Relaxed structures from a DFT study of the reaction O-H* + Hf(NEtMe)4 → O-Hf(NEtMe)3* + HNEtMe (first ligand exchange) on chlorinated α-Al2O3(0001), with 5.1 terminal Cl and 5.1 bridging OH per nm²

They can include metastable forms and reference structures, such as a clean host or a free molecule. Learned potentials proposed many of the starting structures, and made any amorphous part.

A slab (Al56C12Cl14H46HfN4O84), relaxed in r2SCAN+rVV10 with the first 49 atoms held:
217
Lattice="12.5758 0 0 -6.2879 10.891 0 0 0 32.5" pbc="T T F"
Cl 7.958 1.451 6
Cl 3.473 2.996 6
Cl -1.035 4.543 6
Cl 7.07 6.114 6
Cl 2.557 7.667 6
Cl -1.926 9.218 6
Cl 6.163 10.778 6.001
H 1.761 1.189 7.833
H 9.84 2.75 7.829
H 5.354 4.301 7.833
H 0.86 5.86 7.831
H -3.632 7.416 7.831
H 4.453 8.972 7.831
H -0.038 10.528 7.832
Al 7.937 1.525 8.087
Al 3.446 3.079 8.087
Al -1.046 4.635 8.087
Al 7.04 6.192 8.087
Al 2.547 7.748 8.087
Al -1.944 9.303 8.087
Al 6.141 10.86 8.087
O 1.212 1.088 8.631
O 9.296 2.645 8.631
O 4.805 4.2 8.631
O 0.312 5.756 8.629
O -4.177 7.312 8.631
O 3.905 8.868 8.629
O -0.585 10.424 8.63
O 10.987 0.624 8.8
O 3.785 1.535 8.829
O 6.496 2.179 8.801
O -0.706 3.09 8.828
O 2.005 3.735 8.8
O 7.378 4.646 8.828
O -2.487 5.291 8.801
O 2.886 6.202 8.827
O 5.598 6.847 8.8
O -1.605 7.758 8.828
O 1.106 8.403 8.801
O 6.479 9.314 8.828
O -3.385 9.958 8.801
O 1.988 10.87 8.827
Al 5.338 1.126 9.641
Al 0.847 2.682 9.64
Al 8.931 4.238 9.641
Al 4.44 5.794 9.639
Al -0.051 7.35 9.64
Al -4.543 8.906 9.64
Al 3.542 10.462 9.64
Al 2.734 0.52 9.987
Al 10.819 2.077 9.985
Al 6.327 3.632 9.986
Al 1.836 5.188 9.986
Al -2.655 6.744 9.986
Al 5.43 8.299 9.987
Al 0.938 9.855 9.986
O 4.307 0.078 10.879
O 6.746 0.545 10.91
O 9.61 0.964 10.922
O -0.184 1.634 10.879
O 2.254 2.102 10.912
O 5.118 2.52 10.923
O 7.901 3.19 10.879
O 10.34 3.658 10.912
O 0.627 4.076 10.923
O 3.409 4.747 10.879
O 5.848 5.214 10.912
O 8.712 5.632 10.923
O -1.082 6.302 10.88
O 1.357 6.769 10.912
O 4.22 7.188 10.923
O 7.003 7.857 10.88
O -3.135 8.325 10.913
O -0.271 8.743 10.923
O 2.512 9.413 10.879
O 4.95 9.881 10.912
O -4.763 10.299 10.923
Al 12.563 0.004 11.737
Al 8.07 1.558 11.734
Al 3.58 3.115 11.736
Al -0.912 4.672 11.737
Al 7.173 6.226 11.738
Al 2.682 7.782 11.737
Al -1.81 9.339 11.736
Al 5.407 1.03 12.244
Al 0.916 2.586 12.246
Al 9.001 4.14 12.244
Al 4.509 5.697 12.244
Al 0.018 7.254 12.244
Al -4.473 8.808 12.245
Al 3.612 10.364 12.244
O 8.359 0.067 13.056
O 11.225 0.488 13.07
O 1.087 0.955 13.104
O 3.867 1.624 13.056
O 6.732 2.042 13.064
O 9.173 2.509 13.101
O -0.623 3.179 13.06
O 2.24 3.601 13.069
O 4.68 4.067 13.101
O 7.463 4.737 13.059
O -2.251 5.154 13.07
O 0.189 5.623 13.103
O 2.971 6.293 13.059
O 5.836 6.711 13.07
O 8.275 7.177 13.107
O -1.521 7.848 13.059
O 1.344 8.267 13.07
O 3.783 8.734 13.104
O 6.565 9.403 13.058
O -3.148 9.823 13.07
O -0.71 10.29 13.101
Al 2.66 0.513 14.002
Al 10.744 2.068 14.003
Al 6.254 3.623 14
Al 1.761 5.181 14.002
Al -2.729 6.735 14.003
Al 5.356 8.292 14
Al 0.863 9.848 13.999
Al 8.139 1.461 14.33
Al 3.647 3.02 14.334
Al -0.844 4.575 14.336
Al 7.244 6.131 14.339
Al 2.752 7.689 14.338
Al -1.741 9.243 14.336
Al -6.231 10.799 14.336
O 5.197 2.606 15.149
O 6.982 0.412 15.181
O 9.689 1.051 15.152
O 2.49 1.969 15.182
O -2 3.525 15.187
O 0.708 4.163 15.155
O 6.085 5.08 15.181
O 8.796 5.716 15.163
O 1.595 6.637 15.184
O 4.304 7.274 15.156
O -2.896 8.191 15.184
O -0.187 8.832 15.152
O 5.188 9.746 15.179
O -4.679 10.385 15.156
O 7.763 3.053 15.332
O -1.21 6.169 15.349
O -0.31 1.499 15.363
O 3.282 4.611 15.356
O 6.878 7.723 15.361
O 2.388 9.281 15.365
O -2.106 10.835 15.359
Al 5.541 1.067 15.897
Al 1.05 2.621 15.9
Al 9.122 4.163 15.893
Al 4.643 5.73 15.897
Al 0.15 7.288 15.893
Al -4.338 8.843 15.901
Al 3.75 10.402 15.898
H 7.239 2.942 16.146
H 11.723 1.385 16.164
H 2.741 4.5 16.158
H -1.753 6.069 16.151
H 6.331 7.616 16.158
H 1.837 9.175 16.16
H -2.65 10.727 16.158
Cl 5.536 1.179 17.983
Cl 1.062 2.726 17.988
Cl 8.999 4.135 17.977
Cl 4.632 5.811 17.985
Cl 0.103 7.376 17.976
Cl -4.333 8.933 17.989
Cl 3.807 10.518 17.983
H -2.352 6.459 19.289
H 1.101 9.859 19.395
H -0.924 4.566 19.649
H 1.555 6.257 20.098
H -1.226 10.102 20.185
H 8.013 6.69 20.322
H 2.179 8.776 20.288
C -2.397 6.702 20.363
H -2.332 7.795 20.421
C 1.426 9.56 20.404
H 3.249 6.412 20.579
C -1.053 4.723 20.733
H 2.417 4.85 20.72
C 2.294 5.937 20.846
H 1.931 10.429 20.848
H 8.713 5.176 20.887
C 8.825 6.261 20.915
N -1.25 6.125 21.045
H -1.893 4.093 21.053
H 6.483 1.026 21.154
H -0.157 4.344 21.232
N 0.316 9.082 21.196
C -0.82 9.991 21.206
C 5.764 0.487 21.772
H 4.85 1.084 21.812
H -1.621 9.538 21.807
H 8.706 6.589 21.949
Hf 0.084 7.259 22.095
N 1.87 6.291 22.189
H 6.171 0.41 22.782
H 3.83 6.211 22.907
H 2.894 4.746 23.17
C 2.825 5.847 23.181
H -2.386 6.322 23.779
N -0.75 7.588 23.923
H 0.588 9.184 24.195
C -1.889 6.929 24.541
C 2.484 6.326 24.577
H 2.489 7.417 24.624
C -0.207 8.661 24.736
H 1.492 5.984 24.879
H -2.619 7.687 24.872
H -0.979 9.406 24.985
H 3.212 5.953 25.299
H -0.873 5.222 25.401
C -1.529 6.033 25.724
H 0.228 8.307 25.68
H -2.429 5.593 26.16
H -1.019 6.589 26.512

A slab (Al56C9Cl14H37HfN3O84), relaxed in r2SCAN+rVV10 with the first 49 atoms held:
204
Lattice="12.5758 0 0 -6.2879 10.891 0 0 0 32.5" pbc="T T F"
Cl 7.958 1.451 6
Cl 3.473 2.996 6
Cl -1.035 4.543 6
Cl 7.07 6.114 6
Cl 2.557 7.667 6
Cl -1.926 9.218 6
Cl 6.163 10.778 6.001
H 1.761 1.189 7.833
H 9.84 2.75 7.829
H 5.354 4.301 7.833
H 0.86 5.86 7.831
H -3.632 7.416 7.831
H 4.453 8.972 7.831
H -0.038 10.528 7.832
Al 7.937 1.525 8.087
Al 3.446 3.079 8.087
Al -1.046 4.635 8.087
Al 7.04 6.192 8.087
Al 2.547 7.748 8.087
Al -1.944 9.303 8.087
Al 6.141 10.86 8.087
O 1.212 1.088 8.631
O 9.296 2.645 8.631
O 4.805 4.2 8.631
O 0.312 5.756 8.629
O -4.177 7.312 8.631
O 3.905 8.868 8.629
O -0.585 10.424 8.63
O 10.987 0.624 8.8
O 3.785 1.535 8.829
O 6.496 2.179 8.801
O -0.706 3.09 8.828
O 2.005 3.735 8.8
O 7.377 4.646 8.828
O -2.487 5.291 8.801
O 2.886 6.202 8.827
O 5.598 6.847 8.8
O -1.605 7.758 8.828
O 1.106 8.403 8.801
O 6.479 9.314 8.828
O -3.385 9.959 8.801
O 1.988 10.87 8.827
Al 5.338 1.126 9.641
Al 0.847 2.682 9.64
Al 8.931 4.238 9.641
Al 4.44 5.794 9.639
Al -0.051 7.349 9.64
Al -4.543 8.906 9.641
Al 3.542 10.462 9.64
Al 2.74 0.517 9.994
Al 10.816 2.076 9.978
Al 6.325 3.635 9.988
Al 1.836 5.19 9.979
Al -2.658 6.749 9.99
Al 5.432 8.296 9.986
Al 0.937 9.852 9.989
O 4.306 0.073 10.909
O 6.741 0.54 10.917
O 9.608 0.964 10.912
O -0.183 1.631 10.871
O 2.259 2.098 10.908
O 5.112 2.509 10.925
O 7.894 3.191 10.881
O 10.333 3.657 10.9
O 0.624 4.076 10.909
O 3.408 4.749 10.867
O 5.853 5.219 10.914
O 8.706 5.634 10.921
O -1.086 6.31 10.877
O 1.353 6.772 10.902
O 4.227 7.189 10.917
O 7.006 7.862 10.882
O -3.128 8.336 10.937
O -0.272 8.749 10.936
O 2.515 9.408 10.879
O 4.952 9.877 10.906
O -4.756 10.298 10.933
Al 12.559 0 11.724
Al 8.07 1.554 11.724
Al 3.577 3.128 11.724
Al -0.917 4.674 11.713
Al 7.176 6.237 11.75
Al 2.687 7.771 11.732
Al -1.803 9.331 11.794
Al 0.91 2.585 12.224
Al 8.99 4.147 12.238
Al 4.521 5.701 12.249
Al 0.018 7.255 12.244
Al 3.615 10.346 12.237
Al 5.397 1.03 12.254
Al -4.468 8.816 12.262
O 8.368 0.066 13.039
O 11.215 0.48 13.047
O -0.632 3.181 13.028
O 2.229 3.582 13.042
O -2.258 5.158 13.043
O 2.973 6.305 13.023
O 1.078 0.963 13.093
O 3.858 1.602 13.107
O 6.725 2.042 13.075
O 9.17 2.51 13.087
O 4.681 4.046 13.055
O 7.458 4.742 13.071
O 0.198 5.617 13.076
O 5.839 6.716 13.082
O 8.285 7.18 13.104
O -1.503 7.876 13.089
O 1.345 8.268 13.065
O 3.8 8.73 13.114
O 6.566 9.405 13.073
O -3.15 9.842 13.149
O -0.707 10.301 13.167
Al 2.612 0.542 14.026
Al 10.746 2.068 13.974
Al 6.228 3.652 14.004
Al 1.791 5.175 13.985
Al -2.725 6.743 13.995
Al 0.895 9.825 13.991
Al 5.37 8.278 14.062
Al 8.148 1.469 14.305
Al 3.625 3.047 14.326
Al -0.85 4.572 14.285
Al 2.78 7.67 14.328
Al 6.315 10.804 14.309
Al 7.223 6.137 14.364
Al -1.717 9.294 14.461
O 9.688 1.061 15.149
O 5.175 2.614 15.142
O 0.692 4.188 15.136
O 1.603 6.636 15.149
O 7.031 0.385 15.159
O -0.347 1.52 15.243
O 2.47 2.002 15.241
O -2.007 3.531 15.153
O 3.291 4.65 15.177
O 6.028 5.087 15.193
O 8.785 5.714 15.172
O -1.248 6.159 15.242
O 4.295 7.277 15.193
O -2.872 8.176 15.217
O -0.144 8.796 15.244
O 5.185 9.767 15.204
O -4.719 10.448 15.183
O 7.759 3.048 15.337
O 6.928 7.762 15.344
O 2.396 9.278 15.326
Al 5.556 1.047 15.742
Al -4.305 8.905 15.849
O -2.014 10.729 15.751
Al 0.975 2.65 15.871
Al 9.123 4.156 15.873
Al 0.143 7.183 15.856
Al 3.729 10.407 15.881
H 2.799 4.609 16.04
H 11.706 1.452 16.065
H 7.234 2.914 16.147
Al 4.641 5.791 16.097
H -1.73 6.015 16.075
H 1.806 9.167 16.088
H 6.499 7.461 16.225
H 8.468 6.944 17.602
H 6.396 9.241 17.645
H 3.367 2.404 17.703
N -4.022 9.114 17.714
Cl 6.018 1.386 17.847
Cl 3.173 5.35 17.786
Cl 5.964 6.6 17.763
Cl 0.247 2.536 17.871
Cl -0.137 6.613 17.88
Cl 9.085 4.116 17.98
H 0.733 9.662 17.951
Hf -2.309 10.516 17.975
Cl 3.652 10.457 17.989
H -2.557 7.622 18.099
H -5.333 10.716 18.08
C -3.637 7.739 18.181
C -5.347 9.636 18.238
C 3.286 2.35 18.795
C 0.434 9.504 18.989
H 2.395 2.907 19.064
N -1.019 9.502 19.109
H 4.164 2.865 19.205
H -3.921 7.583 19.22
N 3.234 0.968 19.252
H 0.858 8.553 19.313
H 0.888 10.313 19.57
C 6.943 9.336 19.693
H 6.742 8.279 19.86
H 6.048 9.887 19.984
H -1.287 7.746 20.216
C -1.477 8.823 20.319
H -4.815 9.654 20.341
H -2.567 8.926 20.389
C 3.085 0.915 20.704
H 0.923 1.095 20.693
H -3.14 10.768 21.03
H 1.753 2.6 21.085
H 3.934 1.441 21.169
C 1.78 1.519 21.216
H 0.226 9.096 21.636
C -0.837 9.333 21.604
H -0.946 10.414 21.701
H 1.675 1.312 22.282
H -1.308 8.857 22.466

A slab (Al56C9Cl14H37HfN3O84), relaxed in r2SCAN+rVV10 with the first 49 atoms held:
204
Lattice="12.5758 0 0 -6.2879 10.891 0 0 0 32.5" pbc="T T F"
Cl 7.958 1.451 6
Cl 3.473 2.996 6
Cl -1.035 4.543 6
Cl 7.07 6.114 6
Cl 2.557 7.667 6
Cl -1.926 9.218 6
Cl 6.163 10.778 6.001
H 1.761 1.189 7.833
H 9.84 2.75 7.829
H 5.354 4.301 7.833
H 0.86 5.86 7.831
H -3.632 7.416 7.831
H 4.453 8.972 7.831
H -0.038 10.528 7.832
Al 7.937 1.525 8.087
Al 3.446 3.079 8.087
Al -1.046 4.635 8.087
Al 7.04 6.192 8.087
Al 2.547 7.748 8.087
Al -1.944 9.303 8.087
Al 6.141 10.86 8.087
O 1.212 1.088 8.631
O 9.296 2.645 8.631
O 4.805 4.2 8.631
O 0.312 5.756 8.629
O -4.177 7.312 8.631
O 3.905 8.868 8.629
O -0.585 10.424 8.63
O 10.987 0.624 8.8
O 3.785 1.535 8.829
O 6.496 2.179 8.801
O -0.706 3.09 8.828
O 2.005 3.735 8.8
O 7.377 4.646 8.828
O -2.487 5.291 8.801
O 2.886 6.202 8.827
O 5.598 6.847 8.8
O -1.605 7.758 8.828
O 1.106 8.403 8.801
O 6.479 9.314 8.828
O -3.385 9.959 8.801
O 1.988 10.87 8.827
Al 5.338 1.126 9.641
Al 0.847 2.682 9.64
Al 8.931 4.238 9.641
Al 4.44 5.794 9.639
Al -0.051 7.349 9.64
Al -4.543 8.906 9.641
Al 3.542 10.462 9.64
Al 2.737 0.517 9.989
Al 10.819 2.075 9.986
Al 6.326 3.636 9.983
Al 1.834 5.189 9.981
Al -2.656 6.747 9.987
Al 5.431 8.3 9.988
Al 0.936 9.854 9.989
O 4.31 0.072 10.884
O 6.75 0.545 10.913
O 9.606 0.963 10.93
O -0.186 1.631 10.884
O 2.252 2.098 10.9
O 5.122 2.517 10.908
O 7.898 3.194 10.884
O 10.337 3.655 10.912
O 0.622 4.075 10.914
O 3.408 4.752 10.863
O 5.854 5.227 10.91
O 8.711 5.631 10.923
O -1.084 6.303 10.884
O 1.353 6.771 10.911
O 4.222 7.195 10.922
O 7.002 7.863 10.885
O -3.133 8.324 10.916
O -0.274 8.74 10.926
O 2.511 9.415 10.892
O 4.949 9.882 10.918
O -4.764 10.298 10.925
Al 12.566 0 11.741
Al 8.067 1.562 11.738
Al 3.581 3.118 11.705
Al -0.91 4.67 11.726
Al 7.177 6.236 11.747
Al 2.68 7.777 11.742
Al -1.812 9.331 11.758
Al 5.4 1.025 12.235
Al 0.921 2.569 12.24
Al 8.996 4.148 12.24
Al 4.515 5.718 12.241
Al 0.017 7.253 12.247
Al -4.478 8.812 12.252
Al 3.607 10.356 12.253
O 3.871 1.632 13.041
O 2.226 3.601 13.035
O 4.688 4.068 13.03
O 2.971 6.316 13.033
O 8.354 0.07 13.089
O 11.212 0.491 13.077
O 1.099 0.955 13.121
O 6.727 2.041 13.071
O 9.16 2.515 13.107
O -0.623 3.177 13.056
O 7.463 4.752 13.063
O -2.254 5.152 13.065
O 0.198 5.614 13.104
O 5.834 6.725 13.09
O 8.282 7.175 13.101
O -1.509 7.856 13.084
O 1.339 8.269 13.078
O 3.794 8.741 13.136
O 6.561 9.408 13.082
O -3.163 9.808 13.082
O -0.688 10.281 13.098
Al 10.728 2.074 13.985
Al 6.232 3.669 13.961
Al 1.792 5.18 13.999
Al -2.732 6.742 13.998
Al 0.861 9.836 14.004
Al 2.717 0.493 14.086
Al 5.369 8.287 14.075
Al 8.106 1.474 14.345
Al 3.643 3.069 14.268
Al -0.843 4.568 14.313
Al 2.772 7.676 14.339
Al -6.244 10.815 14.321
Al 7.226 6.155 14.361
Al -1.749 9.281 14.383
O 5.195 2.65 15.097
O 6.945 0.434 15.246
O 9.668 1.074 15.179
O 2.53 2.013 15.174
O -2.008 3.53 15.18
O 0.693 4.171 15.191
O 3.291 4.663 15.153
O 6.04 5.091 15.181
O 8.784 5.721 15.179
O 1.593 6.644 15.168
O 4.286 7.281 15.22
O -2.883 8.176 15.217
O -0.181 8.826 15.222
O 5.18 9.781 15.221
O -4.741 10.455 15.218
O -0.337 1.538 15.321
O 7.755 3.069 15.344
O -1.236 6.157 15.296
O 2.366 9.295 15.348
O -2.168 10.798 15.294
O 6.939 7.779 15.357
Al 5.367 1.034 15.672
Al 1.065 2.609 15.826
Al 9.115 4.164 15.876
Al 0.134 7.231 15.853
Al -4.285 8.933 15.886
Al 3.716 10.409 15.878
H 2.836 4.553 16.03
H 11.675 1.45 16.106
H 7.131 2.999 16.084
Al 4.647 5.763 16.084
H -1.759 6.032 16.105
H 1.789 9.185 16.12
H 6.51 7.465 16.224
H 0.009 10.111 17.724
Cl 4.91 1.717 17.812
Cl 3.314 5.07 17.822
Cl 5.979 6.568 17.757
N -4.1 9.143 17.794
H 6.311 9.165 17.78
Cl 1.154 2.161 17.934
Cl 0.002 6.865 17.942
H 8.495 6.984 17.867
H -2.492 7.784 17.907
Cl 9.146 4.149 17.992
Cl 3.638 10.465 18.002
C -3.52 7.837 18.251
C -5.436 9.484 18.419
H -5.522 10.583 18.419
Hf 3.297 0.006 18.609
C -0.012 10.032 18.814
H 0.554 9.137 19.067
H 6.799 0.012 19.225
H -3.512 7.76 19.337
N -1.385 9.935 19.316
H 6.853 7.863 19.823
C 6.912 8.948 19.82
H 0.609 0.687 20.241
H -1.368 8.048 20.229
H 5.958 9.332 20.181
N 2.695 0.779 20.357
H 1.305 3.14 20.524
C -1.479 9.1 20.523
H -4.885 9.264 20.518
H 4.733 1.076 20.82
C 1.373 1.008 20.947
H -2.489 9.208 20.935
C 3.75 1.311 21.222
H 3.679 2.398 21.303
C 1.093 2.454 21.345
H 0.56 9.194 21.284
H 0.039 2.551 21.607
C -0.457 9.404 21.615
H 1.27 0.369 21.837
H -0.501 10.44 21.948
H 3.677 0.884 22.232
H 1.677 2.759 22.213
H -0.658 8.763 22.475

A slab (Al56C9Cl14H37HfN3O84), relaxed in r2SCAN+rVV10 with the first 49 atoms held:
204
Lattice="12.5758 0 0 -6.2879 10.891 0 0 0 32.5" pbc="T T F"
Cl 7.958 1.451 6
Cl 3.473 2.996 6
Cl -1.035 4.543 6
Cl 7.07 6.114 6
Cl 2.557 7.667 6
Cl -1.926 9.218 6
Cl 6.163 10.778 6.001
H 1.761 1.189 7.833
H 9.84 2.75 7.829
H 5.354 4.301 7.833
H 0.86 5.86 7.831
H -3.632 7.416 7.831
H 4.453 8.972 7.831
H -0.038 10.528 7.832
Al 7.937 1.525 8.087
Al 3.446 3.079 8.087
Al -1.046 4.635 8.087
Al 7.04 6.192 8.087
Al 2.547 7.748 8.087
Al -1.944 9.303 8.087
Al 6.141 10.86 8.087
O 1.212 1.088 8.631
O 9.296 2.645 8.631
O 4.805 4.2 8.631
O 0.312 5.756 8.629
O -4.177 7.312 8.631
O 3.905 8.868 8.629
O -0.585 10.424 8.63
O 10.987 0.624 8.8
O 3.785 1.535 8.829
O 6.496 2.179 8.801
O -0.706 3.09 8.828
O 2.005 3.735 8.8
O 7.377 4.646 8.828
O -2.487 5.291 8.801
O 2.886 6.202 8.827
O 5.598 6.847 8.8
O -1.605 7.758 8.828
O 1.106 8.403 8.801
O 6.479 9.314 8.828
O -3.385 9.959 8.801
O 1.988 10.87 8.827
Al 5.338 1.126 9.641
Al 0.847 2.682 9.64
Al 8.931 4.238 9.641
Al 4.44 5.794 9.639
Al -0.051 7.349 9.64
Al -4.543 8.906 9.641
Al 3.542 10.462 9.64
Al 2.735 0.518 9.987
Al 10.818 2.075 9.985
Al 6.327 3.635 9.985
Al 1.836 5.188 9.983
Al -2.657 6.746 9.986
Al 5.431 8.3 9.988
Al 0.936 9.854 9.99
O 4.308 0.075 10.881
O 6.751 0.548 10.914
O 9.606 0.963 10.93
O -0.187 1.632 10.883
O 2.252 2.098 10.901
O 5.123 2.518 10.911
O 7.897 3.194 10.886
O 10.337 3.656 10.914
O 0.623 4.076 10.914
O 3.411 4.749 10.867
O 5.855 5.225 10.915
O 8.711 5.631 10.925
O -1.086 6.303 10.882
O 1.354 6.77 10.91
O 4.224 7.195 10.922
O 7.001 7.861 10.887
O -3.135 8.322 10.911
O -0.275 8.739 10.924
O 2.511 9.414 10.892
O 4.949 9.882 10.917
O -4.767 10.298 10.922
Al 12.566 0.001 11.737
Al 8.067 1.563 11.74
Al 3.581 3.115 11.713
Al -0.909 4.672 11.725
Al 2.682 7.774 11.741
Al -1.816 9.334 11.75
Al 7.178 6.234 11.751
Al 5.401 1.025 12.236
Al 0.921 2.572 12.238
Al 8.995 4.15 12.242
Al 4.52 5.712 12.245
Al 0.016 7.257 12.245
Al -4.481 8.811 12.249
Al 3.607 10.354 12.252
O 3.873 1.64 13.043
O 2.228 3.601 13.037
O 4.695 4.065 13.049
O 2.977 6.316 13.03
O 8.355 0.07 13.088
O 11.21 0.49 13.073
O 1.099 0.957 13.117
O 6.723 2.041 13.082
O 9.157 2.516 13.109
O -0.625 3.181 13.054
O 7.464 4.75 13.073
O -2.255 5.157 13.071
O 0.195 5.62 13.099
O 5.836 6.723 13.097
O 8.281 7.176 13.103
O -1.514 7.853 13.083
O 1.342 8.27 13.075
O 3.797 8.74 13.14
O 6.559 9.408 13.081
O -3.169 9.804 13.068
O -0.686 10.276 13.078
Al 10.727 2.075 13.982
Al 6.236 3.661 13.983
Al 1.794 5.184 13.989
Al -2.736 6.749 14.003
Al 0.856 9.837 13.997
Al 2.718 0.494 14.081
Al 5.373 8.286 14.079
Al 8.102 1.47 14.349
Al 3.65 3.064 14.285
Al -0.848 4.578 14.31
Al 2.781 7.677 14.339
Al 6.328 10.814 14.314
Al 7.23 6.158 14.365
Al -1.754 9.282 14.364
O 6.942 0.427 15.241
O 9.666 1.073 15.178
O 2.524 2.016 15.181
O 5.192 2.637 15.15
O -2.007 3.533 15.18
O 0.691 4.188 15.173
O 3.29 4.669 15.156
O 6.055 5.088 15.197
O 8.789 5.726 15.184
O 1.599 6.642 15.154
O 4.292 7.27 15.225
O -2.884 8.185 15.224
O -0.186 8.834 15.204
O 5.181 9.78 15.221
O -4.749 10.465 15.218
O -2.177 10.802 15.233
O -0.348 1.539 15.299
O -1.224 6.164 15.325
O 7.758 3.065 15.357
O 6.95 7.791 15.361
O 2.372 9.29 15.36
Al 5.356 0.999 15.693
Al 1.046 2.621 15.789
Al 0.152 7.249 15.84
Al 9.118 4.167 15.877
Al -4.275 8.96 15.901
Al 3.717 10.411 15.88
H 2.841 4.535 16.029
H 11.673 1.457 16.092
H 7.126 2.99 16.089
Al 4.66 5.75 16.089
H -1.762 6.034 16.123
H 1.792 9.181 16.131
H 6.511 7.486 16.225
Cl 3.446 4.899 17.845
Cl 5.968 6.621 17.767
H -2.486 7.847 17.83
N -4.107 9.197 17.831
H 6.302 9.176 17.837
Cl 4.973 1.326 17.919
Cl 1.006 2.273 17.904
Cl 0.2 7.026 17.944
Cl 9.182 4.189 17.996
H -4.059 7.048 17.996
Cl 3.683 10.496 18.007
C -3.469 7.919 18.29
H -1.071 9.39 18.52
C -5.443 9.475 18.479
H -5.58 10.582 18.514
Hf 2.921 0.141 18.879
H -3.334 7.9 19.37
C -0.984 9.484 19.604
H 6.977 7.808 19.842
H -0.056 10.034 19.796
C 6.934 8.894 19.869
H -0.882 8.47 20.001
H 3.741 2.111 20.213
H 5.94 9.174 20.219
N -2.147 10.149 20.173
H -0.101 0.505 20.311
N 1.918 1.027 20.35
H 2.318 3.103 20.5
H -4.907 9.259 20.591
C 2.777 2.138 20.746
H 0.222 2.166 20.746
C 0.573 1.136 20.892
C -2.165 10.079 21.629
H 3.029 2.113 21.812
H -2.186 9.02 21.928
H 5.397 0.909 21.972
H -3.094 10.532 21.973
H -0.035 10.258 22.07
C -0.975 10.761 22.296
C 0.476 0.767 22.368
H -5.533 10.615 22.53
H 12.028 0.903 22.72
H 1.124 1.394 22.982
H -1.103 10.749 23.38
